Within PET-OMAD-S+D3(BJ) (machine-learned potential), rhombohedral gallium aluminum arsenide (Ga3Al4As7) in No. 160 (R3m-type order, 14% pairs of dissimilar atoms) is found to have a configurational energy relative to the ordered R3m structure containing 29% unlike pairs of -0.948 meV per atom.